Relaxed structures from a DFT study of one Kr atom in amorphous Al2SiO5

They can include metastable forms, forms that only their symmetry keeps from distorting, and reference structures, such as a clean host or a free molecule. Many lattices were held, and may come from another functional. Learned potentials proposed many of the starting structures, and made any amorphous part.

A cell of the film with one added Kr (28 Al, 1 Kr, 70 O and 14 Si atoms), relaxed in r2SCAN+rVV10:
113
Lattice="11.0831 -0.0884 0.2983 -0.0924 10.9986 0.2826 0.3009 0.2823 11.0026" pbc="T T T"
O 2.952 7.372 0.675
Si 1.664 8.367 0.768
Si 4.157 6.274 0.866
O 0.063 1.484 1.024
O 4.628 10.938 1.233
O 0.332 7.628 1.262
Al 6.742 7.698 1.286
Al 9.474 1.305 1.447
Al 1.615 1.947 1.444
O 8.838 10.659 1.379
O 3.593 5.024 1.675
O 2.008 9.602 1.749
O 9.466 4.846 1.77
O 5.368 6.855 1.751
O 7.071 3.299 1.888
Al 9.866 6.76 1.899
O 8.409 7.813 1.863
O 6.506 9.296 2.155
O 1.752 3.488 2.396
O 4.368 2.598 2.475
Al 8.271 9.467 2.472
Si 5.452 10.502 2.565
Si 3.374 3.833 2.686
O 6.503 0.687 2.761
Al 6.018 2.334 2.931
Al 8.489 3.857 2.899
O 2.038 0.918 2.978
O 9.099 2.085 3.016
Al 2.648 10.242 3.218
Kr 3.104 7.425 3.644
O 4.325 10.079 3.586
O 9.782 6.586 3.66
Al 0.712 4.106 3.782
O 7.612 5.037 3.899
O 8.792 9.777 4.058
O 3.416 4.193 4.237
O 1.091 5.686 4.205
O 9.918 3.986 4.358
Al 0.061 7.037 4.398
O 0.072 8.773 4.429
O 0.631 2.458 4.451
Si 1.387 0.87 4.562
Al 9.944 2.101 4.587
O 6.528 2.767 4.608
O 10.817 0.259 4.79
Al 9.011 5.545 4.978
Si 10.039 9.753 5.035
O 2.085 10.27 4.964
O 5.313 6.085 5.223
Al 6.538 4.584 5.251
Al 3.941 4.948 5.649
Al 7.07 1.585 5.836
O 6.85 8.219 5.806
O 6.845 10.881 5.933
O 8.866 1.907 5.986
O 1.878 1.231 6.109
O 10.103 6.502 6.077
O 4.163 8.364 6.115
Si 5.456 7.426 6.211
O 7.85 5.083 6.339
Al 2.604 9.105 6.27
O 5.199 3.979 6.43
Si 7.478 9.544 6.49
O 9.218 9.647 6.527
O 2.696 5.304 6.7
O 1.206 8.128 6.904
O 6.553 2.059 7.432
Si 1.129 1.203 7.527
Al 9.258 2.208 7.691
O 5.599 6.86 7.711
Al 10.584 6.98 7.666
O 11.102 2.337 7.895
Si 5.641 3.329 7.893
O 2.684 9.919 7.856
O 0.455 5.684 8.009
O 0.217 10.78 8.009
Al 8.026 5.135 8.145
Si 2.102 5.543 8.136
O 7.462 9.427 8.113
O 9.299 3.861 8.245
Al 1.108 9.167 8.432
Al 9.547 10.093 8.443
O 8.899 6.63 8.523
O 8.994 0.748 8.586
O 4.248 3.054 8.658
O 6.565 4.354 8.676
O 2.092 1.469 8.773
O 10.5 8.395 8.784
Al 11.024 3.926 8.869
O 1.921 4.039 8.904
O 2.835 6.728 8.89
Al 4.557 7.051 9.083
Si 2.88 2.741 9.441
O 4.826 8.828 9.444
Al 3.483 9.999 9.399
O 4.392 0.461 9.496
Al 6.537 9.282 9.588
Al 9.039 7.839 9.907
O 9.101 9.67 10.132
O 1.925 9.283 10.161
Al 8.622 0.306 10.372
O 4.985 6.104 10.434
O 6.753 10.853 10.442
Si 5.533 0.834 10.549
O 7.282 7.991 10.531
O 6.06 2.329 10.631
O 10.771 4.173 10.552
O 8.165 4.781 10.622
O 8.743 2.039 11.022
O 2.897 2.562 11.023
O 9.896 6.749 11.018
Al 7.43 3.268 11.124
Si 9.646 5.125 11.127

A cell of the film (28 Al, 70 O and 14 Si atoms), relaxed in r2SCAN+rVV10:
112
Lattice="11.0831 -0.0884 0.2983 -0.0924 10.9986 0.2826 0.3009 0.2823 11.0026" pbc="T T T"
O 2.907 7.369 0.8
Si 1.642 8.377 0.79
O 4.736 0.003 0.954
O 0.124 1.475 0.963
Si 4.163 6.346 0.961
O 0.284 7.664 1.219
Al 6.767 7.745 1.267
Al 9.539 1.33 1.423
Al 1.656 1.969 1.416
O 8.888 10.686 1.359
O 9.465 4.871 1.744
O 5.367 6.999 1.79
O 8.427 7.84 1.85
O 1.953 9.603 1.781
O 7.098 3.263 1.884
O 3.738 5.105 1.869
Al 9.859 6.766 1.884
O 6.563 9.36 2.089
O 1.778 3.533 2.311
Al 8.315 9.497 2.451
O 4.4 2.642 2.563
Si 5.442 10.473 2.555
Si 3.369 3.842 2.716
O 6.438 0.657 2.857
Al 8.52 3.865 2.859
O 2.092 0.942 2.961
O 9.193 2.148 2.999
Al 6.048 2.326 2.953
Al 2.649 10.237 3.209
O 4.308 9.886 3.486
O 9.792 6.627 3.645
Al 0.968 4.223 3.864
O 7.679 5.021 3.885
O 1.266 5.91 4.036
O 8.802 9.85 4.042
O 3.123 4.102 4.303
Al 0.093 7.108 4.342
O 0.742 2.512 4.438
O 10.083 4.068 4.399
O 0.07 8.839 4.43
Si 1.432 0.909 4.551
Al 10.05 2.217 4.577
O 6.572 2.792 4.602
O 10.853 0.32 4.79
O 2.103 10.293 4.947
Al 9.081 5.547 4.959
Si 10.04 9.826 5.031
O 5.282 6.04 5.114
Al 6.565 4.609 5.221
Al 3.899 4.931 5.601
Al 7.134 1.622 5.821
O 3.995 8.235 5.797
O 6.743 8.27 5.761
O 8.924 1.95 5.944
O 10.189 6.492 6.043
O 6.839 10.922 5.974
O 1.911 1.23 6.114
Si 5.345 7.424 6.076
Al 2.56 9.08 6.219
O 7.871 5.13 6.308
O 5.188 3.974 6.368
Si 7.44 9.55 6.481
O 9.198 9.671 6.513
O 2.703 5.301 6.709
O 1.185 8.125 6.896
O 6.672 2.172 7.422
Si 1.143 1.214 7.52
O 5.421 6.92 7.605
Al 10.623 6.995 7.638
Al 9.246 2.221 7.67
O 2.735 9.849 7.832
O 11.107 2.34 7.89
Si 5.661 3.388 7.852
O 0.46 5.68 8.007
O 0.252 10.778 8.004
Al 8.044 5.158 8.109
Si 2.106 5.539 8.144
O 7.434 9.393 8.096
O 9.295 3.87 8.234
Al 1.133 9.156 8.436
Al 9.576 10.1 8.423
O 8.916 6.65 8.482
O 9.008 0.749 8.559
O 4.277 3.048 8.614
O 6.518 4.489 8.613
O 2.115 1.467 8.764
O 10.516 8.403 8.78
Al 11.024 3.925 8.861
O 1.937 4.031 8.904
O 2.816 6.724 8.92
Al 4.546 7.041 9.099
Si 2.915 2.74 9.418
Al 3.503 9.99 9.391
O 4.416 0.455 9.477
O 4.837 8.817 9.475
Al 6.545 9.286 9.588
Al 9.048 7.848 9.876
O 9.1 9.678 10.106
O 1.954 9.284 10.167
Al 8.645 0.316 10.356
O 6.768 10.865 10.434
Si 5.55 0.851 10.532
O 10.766 4.174 10.541
O 4.945 6.154 10.51
O 7.297 7.986 10.513
O 6.087 2.348 10.584
O 8.159 4.776 10.604
O 8.776 2.049 11.006
O 2.965 2.565 11.001
O 9.886 6.754 10.988
Al 7.455 3.259 11.122
Si 9.642 5.137 11.101

A cell of the film with one added Kr (28 Al, 1 Kr, 70 O and 14 Si atoms), relaxed in r2SCAN+rVV10:
113
Lattice="10.8393 -0.0528 -0.0692 -0.0423 11.0346 0.3796 -0.0398 0.3741 11.6081" pbc="T T T"
Al 4.512 9.604 0.363
O 4.182 0.284 0.523
O 2.96 8.88 0.537
Si 4.437 4.256 0.624
O 5.689 5.243 0.698
O 6.976 7.517 0.707
O 7.438 0.577 0.835
O 0.261 8.746 0.818
Al 9.78 9.819 0.847
O 10.221 0.431 0.938
Si 0.457 4.007 1.417
Si 1.693 8.956 1.53
O 0.221 5.527 1.733
O 10.095 2.954 1.776
O 5.435 9.475 1.88
O 7 2.933 2.037
O 1.754 3.278 2.003
Al 6.952 8.63 1.985
O 8.618 9.254 2.064
Si 7.239 1.382 2.16
Si 10.149 1.395 2.177
O 4.38 3.859 2.251
O 1.54 10.297 2.407
O 2.007 7.736 2.709
Al 4.486 10.915 2.689
O 6.062 0.633 3.042
O 3.303 1.219 3.028
O 8.685 1.202 3.021
Al 3.078 2.953 3.032
Al 6.016 3.886 3.061
Al 0.621 6.573 3.066
Al 1.878 0.173 3.451
O 6.659 5.364 3.532
O 0.202 1.042 3.571
O 10.216 7.432 3.684
O 7.234 7.926 3.652
Al 8.97 8.547 3.691
O 3.628 9.785 3.817
O 4.76 7.089 3.968
Al 3.317 8.013 3.957
O 1.492 5.541 4.169
Si 6.281 6.704 4.289
O 5.546 2.817 4.399
Al 9.332 0.592 4.636
Kr 9.183 4.081 4.715
O 3.039 3.536 4.784
O 9.022 9.883 4.806
Al 6.019 0.945 4.851
Si 1.948 4.741 5.44
O 7.73 1.139 5.555
O 5.437 10.281 5.568
O 2.078 10.898 5.564
Si 4.483 3.112 5.733
O 2.943 8.262 5.692
Al 3.636 9.957 5.718
O 6.757 6.544 5.87
O 4.696 1.479 6.008
O 5.079 4.549 6.187
O 0.87 4.061 6.417
O 2.792 5.715 6.466
O 10.267 11.168 6.453
Al 9.15 9.676 6.65
O 9.316 7.889 6.757
O 7.457 9.447 6.963
Al 1.071 10.732 7.018
Al 7.52 7.658 7.07
Al 6.526 4.985 7.17
Al 2.184 7.522 7.176
Al 7.596 1.699 7.319
O 3.602 3.021 7.281
Al 5.764 9.862 7.291
O 7.169 3.366 7.373
Al 3.679 1.089 7.478
O 1.076 9.009 7.49
O 3.944 10.324 7.513
O 1.901 0.942 7.683
Al 3.705 4.758 7.697
O 6.322 0.348 7.837
O 0.692 6.576 7.804
O 5.784 8.116 7.887
Al 0.749 4.815 7.999
O 7.701 6.138 8.085
Al 10.5 7.973 8.116
O 8.861 1.132 8.381
O 5.141 5.574 8.389
O 3.311 7.447 8.519
O 9.717 9.711 8.463
Si 4.836 7.168 8.819
O 0.283 3.15 8.948
O 2.329 4.738 8.92
O 4.252 1.157 9.24
Al 1.269 1.666 9.154
O 9.673 4.901 9.249
Si 5.753 0.445 9.368
Si 8.631 6.166 9.44
O 9.565 7.429 9.519
Si 9.62 10.956 9.468
O 0.261 0.419 9.715
O 6.627 1.574 10.037
Si 10.146 3.612 10.101
O 5.329 7.28 10.349
O 2.3 2.402 10.426
O 5.448 10.109 10.526
Al 2.195 4.205 10.571
O 7.656 5.929 10.692
O 9.083 2.715 10.775
Al 8.081 1.318 10.912
Al 3.92 1.861 10.891
O 8.816 10.707 10.925
O 4.666 3.328 11.339
O 0.466 4.219 11.291
Si 6.422 6.713 11.409
O 3.009 5.227 11.694

A cell of the film with one added Kr (28 Al, 1 Kr, 70 O and 14 Si atoms), relaxed in r2SCAN+rVV10:
113
Lattice="10.8393 -0.0528 -0.0692 -0.0423 11.0346 0.3796 -0.0398 0.3741 11.6081" pbc="T T T"
Al 4.516 9.639 0.379
O 4.203 0.317 0.538
Si 4.494 4.214 0.629
O 2.95 8.972 0.617
O 5.693 5.266 0.729
O 6.971 7.538 0.667
O 7.454 0.585 0.838
O 0.247 8.829 0.913
Al 9.764 9.888 0.885
O 10.233 0.492 0.974
Si 0.465 4.024 1.429
Si 1.685 9.016 1.613
O 0.254 5.556 1.704
O 10.078 3.019 1.828
O 5.452 9.489 1.876
O 6.995 2.935 2.032
O 1.747 3.268 2.015
Al 6.954 8.626 1.971
O 8.603 9.279 2.074
Si 7.238 1.386 2.163
Si 10.14 1.458 2.212
O 4.404 3.849 2.263
O 1.525 10.332 2.51
O 2.011 7.749 2.731
Al 4.491 10.92 2.702
O 6.069 0.634 3.05
O 8.677 1.236 3.041
Al 3.088 2.958 3.026
O 3.309 1.224 3.054
Al 6.037 3.878 3.087
Al 0.62 6.583 3.064
Al 1.85 0.25 3.508
O 0.185 1.109 3.617
O 6.748 5.315 3.594
O 7.241 7.907 3.631
O 10.22 7.445 3.681
Al 8.967 8.553 3.692
O 3.688 9.764 3.821
O 4.781 7.029 3.909
Al 3.364 8.002 3.937
O 1.459 5.496 4.133
Si 6.305 6.679 4.277
O 5.542 2.805 4.41
Al 9.334 0.596 4.641
O 3.016 3.509 4.779
O 9.01 9.894 4.802
Al 6.025 0.941 4.862
Si 1.894 4.698 5.411
O 7.744 1.146 5.557
O 5.457 10.276 5.582
O 2.095 10.893 5.585
Si 4.464 3.097 5.731
O 2.968 8.238 5.665
Al 3.653 9.939 5.712
O 6.73 6.562 5.87
O 4.689 1.466 6.011
O 5.052 4.545 6.171
O 0.784 4.034 6.368
O 2.74 5.673 6.433
O 10.277 11.161 6.447
Al 9.154 9.682 6.648
O 9.314 7.898 6.723
O 7.469 9.448 6.984
Al 1.072 10.71 7.03
Al 6.514 4.971 7.136
Al 2.163 7.485 7.11
Al 7.53 7.652 7.071
Al 7.605 1.694 7.319
O 3.583 3.012 7.273
O 7.166 3.357 7.336
Al 5.774 9.851 7.302
Al 3.675 1.071 7.477
O 1.078 8.977 7.457
O 3.952 10.305 7.517
O 1.899 0.92 7.698
Al 3.691 4.759 7.669
O 0.654 6.551 7.733
O 6.329 0.343 7.836
O 5.817 8.108 7.916
Al 0.726 4.795 7.957
O 7.696 6.09 8.036
Al 10.487 7.956 8.088
O 8.87 1.134 8.386
O 5.143 5.547 8.375
O 3.335 7.405 8.412
O 9.764 9.729 8.462
Si 4.841 7.141 8.794
O 2.308 4.732 8.886
O 0.279 3.15 8.957
O 4.257 1.155 9.234
Al 1.284 1.67 9.165
O 9.679 4.92 9.275
Si 5.753 0.437 9.362
Si 8.584 6.146 9.41
O 9.437 7.462 9.436
Si 9.637 10.965 9.479
O 0.268 0.438 9.746
O 6.624 1.568 10.028
Si 10.144 3.618 10.111
O 5.264 7.253 10.349
O 2.339 2.418 10.415
Al 2.176 4.21 10.544
O 5.435 10.107 10.529
Kr 1.37 7.339 10.639
O 7.603 5.919 10.656
O 9.067 2.735 10.782
Al 8.072 1.335 10.908
Al 3.961 1.881 10.888
O 8.827 10.73 10.938
O 0.469 4.194 11.306
O 4.787 3.299 11.356
Si 6.393 6.721 11.396
O 3.054 5.134 11.693

A cell of the film with one added Kr (28 Al, 1 Kr, 70 O and 14 Si atoms), relaxed in r2SCAN+rVV10:
113
Lattice="10.8393 -0.0528 -0.0692 -0.0423 11.0346 0.3796 -0.0398 0.3741 11.6081" pbc="T T T"
O 2.951 5.035 0.169
Al 4.576 9.525 0.446
O 4.168 0.247 0.504
O 3.016 8.824 0.532
O 5.642 5.134 0.64
O 0.311 8.679 0.748
Si 4.264 4.327 0.754
Al 9.818 9.713 0.793
O 10.146 0.342 0.927
O 7.492 0.585 0.883
O 6.375 7.599 0.883
Si 0.543 3.974 1.355
Si 1.727 8.93 1.48
O 10.163 2.915 1.693
O 0.252 5.47 1.729
O 1.829 3.215 1.922
O 6.964 2.974 2.008
O 8.602 9.128 1.955
O 5.446 9.611 2.001
Si 10.172 1.37 2.126
Al 6.889 8.679 2.068
Si 7.261 1.436 2.168
O 1.527 10.304 2.304
O 4.369 3.87 2.357
O 2.009 7.734 2.663
Al 4.462 10.963 2.7
O 6.073 0.686 3.026
O 3.328 1.197 3.021
O 8.718 1.286 3.024
Al 0.64 6.559 3.019
Al 3.035 2.927 3.117
Al 6.031 3.885 3.132
O 0.228 0.998 3.511
O 6.72 5.36 3.59
O 10.223 7.406 3.617
Al 8.998 8.523 3.63
O 7.256 7.949 3.685
O 3.539 9.772 3.777
Al 1.878 11.133 3.776
O 4.788 7.114 3.947
Al 3.29 7.965 3.927
O 1.557 5.703 4.198
Si 6.299 6.721 4.288
O 5.783 2.803 4.521
Al 9.437 0.586 4.569
O 2.792 3.461 4.74
O 9.11 9.886 4.703
Al 6.096 0.852 4.805
Si 1.882 4.662 5.343
O 7.802 1.041 5.511
O 5.401 10.224 5.48
O 2.075 10.87 5.52
O 2.932 8.219 5.662
Al 3.607 9.923 5.676
O 6.782 6.611 5.886
Si 5.274 3.07 6.135
O 5.086 4.7 6.08
O 5.064 1.405 6.172
O 0.706 4.094 6.306
O 10.308 11.169 6.414
O 2.649 5.596 6.527
Al 9.169 9.675 6.55
O 9.346 7.886 6.708
O 7.447 9.433 6.767
O 6.787 3.214 7.034
Al 1.119 10.79 6.999
Al 6.485 5.217 7.108
Al 2.134 7.552 7.136
Al 7.58 7.701 7.08
Al 7.535 1.524 7.242
Al 5.764 9.836 7.219
O 4.034 3.003 7.394
O 2.005 1.097 7.531
Al 3.804 1.097 7.481
O 1.058 9.058 7.47
O 3.948 10.327 7.455
Al 3.773 4.747 7.603
O 0.703 6.603 7.843
Al 0.996 4.866 7.858
O 5.85 8.182 7.976
O 7.728 6.168 8.121
Al 10.502 8.004 8.09
O 8.864 1.179 8.275
O 5.121 5.716 8.26
O 6.356 11.199 8.282
O 3.283 7.56 8.43
O 9.594 9.704 8.369
O 0.245 3.356 8.833
Si 4.775 7.256 8.794
Al 1.197 1.8 8.934
O 2.487 4.668 8.913
O 4.355 1.077 9.277
Si 9.61 10.973 9.34
O 0.303 0.426 9.389
O 9.625 7.483 9.508
Si 8.591 6.306 9.559
O 9.391 4.924 9.656
Si 5.773 11.308 9.816
Kr 6.573 3.904 9.972
O 6.809 1.28 10.092
Si 10.207 3.658 10.12
O 2.204 2.32 10.272
O 5.07 7.224 10.365
Al 2.4 4.147 10.612
O 5.448 9.953 10.575
O 9.327 2.519 10.708
O 7.594 6.482 10.795
Al 3.751 1.743 10.86
O 8.945 10.647 10.854
Al 8.26 1.209 11.002
O 0.586 4.199 11.252
O 4.122 3.37 11.392
Si 6.172 6.806 11.46

A cell of the film with one added Kr (28 Al, 1 Kr, 70 O and 14 Si atoms), relaxed in r2SCAN+rVV10:
113
Lattice="10.8393 -0.0528 -0.0692 -0.0423 11.0346 0.3796 -0.0398 0.3741 11.6081" pbc="T T T"
O 2.976 4.946 0.193
O 2.853 8.963 0.426
Al 4.44 9.594 0.491
O 4.175 0.289 0.637
Si 4.32 4.253 0.73
O 5.669 5.096 0.713
O 7.386 0.681 0.813
O 6.899 7.395 0.839
O 0.164 8.818 0.763
Al 9.652 9.84 0.798
O 10.14 0.428 0.9
Si 0.561 3.898 1.379
Si 1.609 9.056 1.45
O 10.139 2.926 1.764
O 1.828 3.03 1.829
O 0.413 5.375 1.889
Al 6.851 8.593 2.026
O 8.5 9.265 2.034
O 5.325 9.413 2.014
Si 7.235 1.387 2.198
Si 10.159 1.366 2.159
O 6.955 2.935 2.189
O 4.339 3.75 2.323
O 1.514 10.423 2.296
O 1.898 7.852 2.603
Al 4.437 10.861 2.822
O 8.697 1.183 3.014
Al 0.618 6.647 3.029
O 6.084 0.584 3.068
Al 2.974 2.895 3.119
O 3.337 1.171 3.178
Al 5.916 3.817 3.221
O 0.197 0.992 3.564
O 6.486 5.346 3.629
O 10.077 7.341 3.565
Al 8.908 8.53 3.646
O 7.164 7.914 3.686
Al 1.862 11.109 3.844
O 3.414 9.714 3.859
O 4.649 7.15 4.088
Al 3.035 7.809 4.088
O 1.741 6.193 4.35
Si 6.167 6.731 4.334
Al 9.434 0.566 4.607
O 5.597 2.695 4.619
O 2.638 3.727 4.595
Kr 9.096 4.061 4.689
O 9.128 9.85 4.755
Al 6.118 0.829 4.866
Si 1.941 4.947 5.394
O 7.817 1.025 5.538
O 5.321 10.277 5.53
O 2.031 10.892 5.61
Al 3.551 9.913 5.722
O 2.85 8.268 5.831
O 6.741 6.584 5.902
O 5.059 4.67 6.159
Si 5.317 3.053 6.258
O 0.743 4.369 6.327
O 5.468 1.378 6.542
O 10.28 11.148 6.479
O 2.774 5.738 6.6
Al 9.123 9.669 6.598
O 7.39 9.379 6.695
O 9.345 7.886 6.801
O 6.807 3.314 7.137
Al 7.563 7.666 7.08
Al 1.08 10.785 7.089
Al 6.474 5.193 7.155
Al 7.371 1.488 7.285
O 3.94 2.921 7.305
Al 5.747 9.787 7.275
Al 2.155 7.603 7.351
O 3.952 10.334 7.5
Al 3.805 1.046 7.572
Al 3.752 4.712 7.645
O 2.002 1.034 7.653
O 1.038 9.096 7.672
Al 0.871 4.897 7.991
O 0.72 6.66 8.022
O 5.847 8.103 7.986
O 7.723 6.12 8.097
Al 10.451 8.045 8.225
O 8.77 1.257 8.299
O 5.134 5.598 8.41
O 9.476 9.735 8.436
O 6.46 10.953 8.48
O 3.338 7.545 8.628
O 0.285 3.233 8.871
O 2.445 4.622 8.925
Si 4.841 7.18 8.9
Al 1.218 1.709 9.066
O 4.302 0.975 9.337
O 9.659 4.965 9.332
Si 9.485 11.038 9.37
Si 5.829 0.289 9.528
O 0.183 0.431 9.48
Si 8.604 6.188 9.502
O 9.459 7.503 9.591
O 6.621 1.595 9.989
Si 10.209 3.664 10.086
O 2.229 2.281 10.386
O 5.293 7.236 10.438
Al 2.398 4.108 10.624
O 9.136 2.75 10.736
O 7.604 5.902 10.719
O 5.55 10.044 10.814
Al 8.074 1.418 10.913
Al 3.816 1.744 10.928
O 8.753 10.804 10.869
O 4.289 3.382 11.267
O 0.549 4.205 11.264
Si 6.371 6.631 11.484

A cell of the film with one added Kr (28 Al, 1 Kr, 70 O and 14 Si atoms), relaxed in r2SCAN+rVV10:
113
Lattice="10.927 -0.2138 -0.2099 -0.2138 11.1289 -0.0588 -0.2099 -0.0588 11.3736" pbc="T T T"
O 9.601 4.741 0.046
O 3.043 0.197 0.142
O 1.242 4.697 0.051
Al 5.699 8.282 0.091
O 3.807 4.399 0.163
Al 8.431 3.457 0.253
O 6.931 4.345 0.441
O 10.627 2.105 0.471
O 2.633 6.784 0.581
Si 3.171 9.85 0.669
Al 1.226 1.158 0.846
Si 2.525 5.17 0.81
Si 1.256 7.633 0.838
O 1.682 9.167 0.826
Al 5.328 3.754 0.902
Al 6.781 1.085 1.176
Al 6.614 6.052 1.176
Al 9.881 6.036 1.25
O 8.284 6.756 1.306
O 8.246 2.06 1.397
O 2.188 2.209 1.807
O 5.569 2.271 1.795
O 6.095 7.796 1.774
O 8.637 9.522 1.825
O 0.057 0.283 2.038
Al 9.903 1.621 1.991
O 6.189 10.873 2.13
O 0.659 6.932 2.213
O 3.726 9.852 2.196
O 5.448 5.08 2.261
Al 7.755 8.126 2.328
O 2.493 4.868 2.411
O 9.608 5.044 2.666
Si 9.767 10.243 2.659
Si 4.952 10.422 3.043
O 10.793 2.744 3.063
Al 1.716 3.266 3.087
O 9.231 0.52 3.392
Al 5.546 2.223 3.564
Al 1.839 6.262 3.603
Si 10.386 4.211 3.738
O 10.343 9.259 3.72
O 4.577 0.708 3.804
Al 4.971 5.33 3.979
O 7.975 7.65 3.974
O 7.13 1.953 4.127
O 0.997 4.851 4.262
O 5.375 9.421 4.254
O 3.536 6.338 4.375
O 1.93 10.391 4.421
O 2.403 2.38 4.457
O 4.779 3.532 4.481
Al 2.936 0.692 4.614
Si 8.243 0.955 4.663
O 1.55 7.637 4.733
Al 0.78 9.224 4.903
O 6.126 6.078 5.003
O 9.555 4.085 5.081
O 7.441 10.728 5.211
Si 7.408 6.991 5.307
Si 6.207 9.783 5.63
Al 3.59 2.838 5.679
O 9.156 1.656 5.772
Al 3.001 7.482 5.754
O 6.946 8.413 6.229
O 3.57 1.125 6.264
Si 9.758 3.057 6.302
O 8.378 6.274 6.348
O 0.331 9.246 6.577
O 5.229 10.365 6.707
O 2.904 9.02 6.819
O 0.374 3.094 6.924
O 3.263 3.958 6.85
O 3.032 6.555 7.194
Al 3.681 10.834 7.338
O 8.79 3.691 7.454
Si 1.45 9.206 7.706
Kr 10.037 -0.068 7.778
Si 3.205 5.17 7.869
Al 8.668 5.69 7.95
Al 7.249 8.381 8.105
O 1.997 10.666 8.279
O 6.328 2.076 8.403
Al 1.173 3.155 8.448
O 5.915 7.389 8.448
O 8.752 7.531 8.632
O 7.212 10.047 8.625
Al 7.605 3.221 8.672
O 2.069 4.654 8.944
O 4.465 4.906 8.931
O 7.276 4.967 8.906
O 10.238 5.547 8.882
O 0.903 8.308 8.935
O 4.331 0.41 9.062
O 2.512 2.267 9.244
Al 5.867 5.963 9.341
Al 10.389 7.294 9.296
O -0.17 3.042 9.542
Si 5.498 1.394 9.597
Al 2.38 0.556 9.802
Al 3.505 3.615 9.889
O 8.393 2.572 10.087
Al 9.991 1.406 10.237
Al 10.595 4.361 10.175
Si 7.378 10.406 10.177
O 0.708 0.73 10.492
O 4.88 2.607 10.524
O 8.962 -0.013 10.604
O 6.425 0.56 10.75
O 5.638 6.499 10.995
O 6.861 9.158 11.009
O 3.992 9.01 11.119
O -0.3 7.318 11.306

A cell of the film with one added Kr (28 Al, 1 Kr, 70 O and 14 Si atoms), relaxed in r2SCAN+rVV10:
113
Lattice="10.927 -0.2138 -0.2099 -0.2138 11.1289 -0.0588 -0.2099 -0.0588 11.3736" pbc="T T T"
O 1.297 4.682 -0.004
O 3.002 0.185 0.113
Al 5.735 8.311 0.055
O 3.844 4.434 0.169
O 9.655 4.691 0.24
Al 8.428 3.443 0.316
O 10.645 2.072 0.459
O 6.946 4.353 0.478
O 2.613 6.803 0.606
Si 3.162 9.849 0.663
Al 1.239 1.121 0.801
Si 2.54 5.186 0.796
Si 1.222 7.641 0.846
Al 5.342 3.747 0.931
O 1.679 9.167 0.853
Al 6.789 1.047 1.173
Al 6.601 6.074 1.197
O 8.267 2 1.41
Al 9.844 6.006 1.424
O 8.278 6.77 1.357
O 2.201 2.173 1.772
O 5.633 2.272 1.836
O 6.097 7.838 1.754
O 8.566 9.581 1.851
O 0.042 0.244 1.988
Al 9.931 1.578 1.985
O 6.176 10.85 2.131
O 0.618 6.895 2.209
O 3.7 9.889 2.191
O 5.433 5.091 2.261
O 2.481 4.861 2.392
Al 7.735 8.153 2.363
Si 9.779 10.213 2.646
O 9.514 5.077 2.861
Al 1.732 3.259 3.025
Si 4.936 10.413 3.045
O -0.105 2.968 3.187
O 9.34 0.498 3.479
Al 5.652 2.194 3.613
Al 1.829 6.264 3.596
O 10.391 9.121 3.578
O 4.622 0.71 3.825
Si 10.373 4.137 3.777
Al 4.938 5.301 3.969
O 7.947 7.65 4.004
O 7.228 1.911 4.214
O 0.971 4.85 4.241
O 5.297 9.376 4.251
O 1.863 10.513 4.319
O 2.437 2.438 4.419
O 3.5 6.286 4.375
O 4.844 3.509 4.485
Al 2.953 0.75 4.577
O 1.641 7.743 4.644
Si 8.305 0.862 4.752
Al 0.797 9.3 4.848
O 6.062 6.087 4.977
O 9.55 3.765 5.076
O 7.409 10.616 5.13
Si 7.346 6.967 5.311
Si 6.154 9.742 5.614
Al 3.612 2.869 5.659
Al 3.044 7.519 5.731
O 9.154 1.401 6.017
O 3.57 1.161 6.242
O 6.87 8.373 6.232
Si 9.765 2.862 6.39
O 8.251 6.193 6.368
O 0.246 9.473 6.497
Kr 0.24 6.238 6.644
O 5.183 10.358 6.682
O 3.282 4.016 6.799
O 2.801 9.069 6.774
O 0.397 2.949 6.974
O 3.292 6.619 7.179
Al 3.648 10.868 7.315
O 8.814 3.625 7.482
Si 1.341 9.332 7.645
Si 3.283 5.209 7.84
Al 8.639 5.7 7.984
Al 7.241 8.394 8.079
O 1.961 10.754 8.23
O 6.329 2.087 8.428
Al 1.195 3.201 8.477
O 5.919 7.426 8.514
O 7.237 10.081 8.52
O 8.742 7.543 8.579
Al 7.611 3.222 8.697
O 2.105 4.719 8.887
O 4.508 4.891 8.931
O 7.27 4.962 8.921
O 0.798 8.406 8.856
O 10.123 5.554 9.045
O 4.317 0.429 9.056
O 2.532 2.32 9.269
Al 10.35 7.333 9.318
Al 5.88 5.975 9.359
Si 5.49 1.401 9.608
O -0.165 3.079 9.551
Al 2.38 0.592 9.773
Al 3.535 3.65 9.9
O 8.415 2.625 10.126
Si 7.403 10.426 10.075
Al 10.015 1.438 10.215
Al 10.553 4.35 10.268
O 9.002 0.007 10.42
O 0.702 0.744 10.422
O 4.884 2.602 10.56
O 6.446 0.558 10.73
O 6.9 9.178 10.923
O 5.651 6.508 11.01
O 4.01 9.033 11.125
O -0.304 7.384 11.294
